First-principles data

According to RPBE//r²SCAN+rVV10, the reaction Hf(OtBu)4 → Hf(OtBu)3* + OtBu* (Hf(OtBu)4 = tetrakis(tert-butoxo)hafnium) on bare C54-TiSi2(001) (1.57 nm² cell) (remark: not checked against measurements; the slab has a lower form) has a ΔE_rxn (separated reactants → adsorbed products, surface annealed) of 0.08 eV.
According to RPBE//r²SCAN+rVV10, the reaction O-SiMe2(NMe2)* + O → O-SiMe(NMe2)(CH2)* + OH (hydrogen abstraction by a radical; following O-H* + SiMe2(NMe2)2 → O-SiMe2(NMe2)* + HNMe2; the grafted Si is bonded to one O of the surface) on OH-terminated α-cristobalite SiO2(101), 4.9 single SiOH/nm² (periodic surface cell, 1.63 nm²) (remark: not checked against measurements) has an E(separated products) − E(separated reactants) of -0.05 eV and an energy of reaction from isolated reactants to isolated products, at the best site identified of -0.17 eV.
At the RPBE//rev-vdW-DF2 level, the surface reaction CHCO_ads → CHC_ads + O_ads on single-crystal Mo(321) (remark: not checked against measurements) shows a reaction energy E_rxn, non-interacting separate adsorbates of -1.57 eV.
At the RPBE//rev-vdW-DF2 level, the reaction Rh(C2H4)2(Cp)* + O* → Rh(C2H4)2* + cyclo[CH(O)CHCHCHCH]* on Rh(111) (remark: this method puts whole depositions too far uphill) shows a reaction energy E_rxn, non-interacting separate adsorbates of -0.31 eV.
At the optB88-vdW//r²SCAN+rVV10 level, the reaction Mo(cht)(CO)3 → Mo(cht)(CO)2* + CO (Mo(cht)(CO)3 = tricarbonyl(cycloheptatriene)molybdenum) at a full inhibitor layer of acetylacetone (enol) (bound by Hacac + OH* → C5H7O2* + H2O; 3.6 per nm²) on amorphous Al2O3 with 7.2 OH per 100 Å² of surface (simulation cell cross-section 1.11 nm²) (remark: not checked against measurements; a surface atom is drawn up, over an unknown barrier; one patch of a glass that a learned potential made; the slab has a lower form) shows a final-state energy with products adsorbed, relative to reactants at infinite separation of 1.33 eV and an E(separated products) − E(separated reactants) of 1.71 eV.
At the r²SCAN+rVV10 level, the reaction MoO2Cl2 → MoO2Cl2* (between the inhibitors) at a full inhibitor layer of trimethoxy(propyl)silane (bound by Si(nPr)(OMe)3 → SiC6H15O3* + ½ H2; 1.9 per nm²) on clean ruthenium (0001) surface (simulation cell cross-section 1.57 nm²) (remark: not checked against measurements; the inhibitors move aside, over an unknown barrier) shows a final-state energy with products adsorbed, relative to reactants at infinite separation of -2.07 eV.
At the optB88-vdW//r²SCAN+rVV10 level, the reaction [C4H10N]* + HfCp(NMe2)3 → NMe2* + [C4H10N]Hf(C5H5)(NMe2)2 (HfCp(NMe2)3 = (cyclopentadienyl)tris(dimethylamido)hafnium) at a full inhibitor layer of butylamine (bound by BuNH2 + OH* → C4H10N* + H2O; 4.2 per nm²), less one molecule per cell, on amorphous HfO2 with 6.7 OH per nm² (1.19 nm² cell) (remark: not checked against measurements; in the adsorbed product the ligand only bridges to the surface; one patch of a glass that a learned potential made) shows a final-state energy with products adsorbed, relative to reactants at infinite separation of -0.08 eV.
At the rev-vdW-DF2//r²SCAN+rVV10 level, the reaction Hf(NMe2)4 → Hf(NMe2)3* + NMe2* (Hf(NMe2)4 = tetrakis(dimethylamido)hafnium) at a full inhibitor layer of methanethiol (bound by MeSH → CH3S* + ½ H2; 8.1 per nm²), less one molecule per cell, on clean tungsten (110) surface (simulation cell cross-section 1.48 nm²) (remark: not checked against measurements; the inhibitors move aside, over an unknown barrier; the reference layer relaxed to a lower form) shows a final-state energy with products adsorbed, relative to reactants at infinite separation of 2.35 eV.